When a neutral Cr_Hf center in Cr₄ZrHf (space group No. 216) (24-atom supercell, elemental reference states) is calculated with PET-OMat-S (machine-learned potential), the E_f is 1.4 eV.

We ran GGA-PBEsol on a neutral Mgᵢ center in ScMg₇ (space group No. 225) (Sc-rich environment, 64 atoms per supercell) and found that its E_f is 1.6 eV.

We ran r²SCAN on a neutral v_Ta center (14-fold site) in V₃Ta₄ (space group No. 191) (V-rich environment, 28 atoms per supercell) and found that its E_f is 3.3 eV.

We ran GGA-PBEsol on a neutral Agᵢ center in Zn₆Ag₆Sr (space group No. 12) (26-atom supercell, elemental reference states) and found that its E_f is 1.8 eV.

We ran GGA-PBEsol on a neutral Seᵢ center in ScMgSe₂ (space group No. 164) (36-atom supercell, elemental reference states) and found that its E_f is 1.6 eV.

We ran r2SCAN+D3(BJ) on a neutral v_F center (next to 1 V) in Ge₂VF₈ (space group No. 12) (33-atom supercell, elemental reference states) and found that its E_f is 3.6 eV.

When a neutral V_Ni center in AlNiHf₄ (space group No. 124) (24-atom supercell, elemental reference states) is calculated with GGA-PBEsol, the E_f is 2.3 eV.

We ran GGA-PBEsol on a neutral Rb vacancy (4-fold site) in Rb4NiO4 (space group C2/m) (36-atom cell, from the pure elements) and found that its E_f is 1.9 eV.

We ran GGA-PBEsol on a neutral V_Ag center in AgPd₄Sr (space group No. 216) (24-atom supercell, elemental reference states) and found that its E_f is 0.9 eV.

We ran PET-OMat-S (machine-learned potential) on a neutral V_N center (site 4 of 4) in AlGa₂N₂As (space group No. 6) (24-atom supercell, elemental reference states) and found that its E_f is 2.6 eV.

We ran optB88-vdW on a neutral V_Au center in AuCo₂S₄ (space group No. 141) (28-atom supercell, elemental reference states) (remark: doubtful: it includes the strain energy of another functional's geometry) and found that its E_f is 0.6 eV.

When a neutral Si-on-Ge antisite (site 3 of 7) in Ge7SiC4 (space group P3m1) (36-atom cell, from the pure elements) is calculated with BEEF-vdW (remark: doubtful: it includes the strain energy of another functional's geometry), the E_f is -0.7 eV.